* Sc/1H-WSe<sub>2</sub> free-standing monolayer with two adjacent top-face Se monovacancies (one Sc atom), binding site reached from above the sheet: r2SCAN+rVV10 (remark: this method missed its lab check) vertical displacement from the sheet midplane, upward positive 2.09 Å
* h-BN monolayer, free-standing, with a 21.8° tilt grain boundary of 5- and 7-membered rings with like-atom N-N bonds, and one Ga atom, activated state for permeation through the membrane: r2SCAN+rVV10 vertical displacement from the sheet midplane, upward positive -0.85 Å, Bader charge on the Ga atom 1.20 e, atomic moment of gallium by Hirshfeld analysis 0.09 μB, M<sub>tot</sub> 1 μB, minimum Ga–N separation 1.82 Å, minimum Ga–B separation 2.03 Å